Compound  Space group  Case  Functional  Compression modulus [GPa]
trigonal Li2MgO2  P-3m1  -  DFT (r2SCAN)  117
cubic Li3SbS4  P-43m  -  DFT (r2SCAN)  10
tetragonal Tl2CdSiTe4  I-42m  -  DFT (r2SCAN)  24
rhombohedral KLi2WO3F3  R3  -  r2SCAN+rVV10  56
cubic Nb4N3  Pm-3m  -  DFT (PBE)  286
ZrTiTaB6  P-6m2  -  DFT (r2SCAN)  272
rhombohedral ScTiN2  R-3m  -  DFT (PBE)  238
tetragonal LiMgBN2  I-4m2  -  DFT (r2SCAN)  86
orthorhombic Ba4Cu2InVO10  Fmm2  -  DFT (r2SCAN)  99
LaCuGa  Pnma  -  r2SCAN+rVV10  62
orthorhombic CsNbTeO6  Ima2  -  DFT (r2SCAN)  121
orthorhombic ThIrIn  Pnma  -  DFT (r2SCAN)  125
LaAuSn  P63mc  no spin  DFT (r2SCAN)  73
tetragonal Li2Ga3  I41/amd  -  DFT (r2SCAN)  51
orthorhombic Lu7Ir2Te2  Imm2  -  DFT (r2SCAN)  76
orthorhombic RbBi2CuTe4  Cmcm  -  r2SCAN+rVV10  34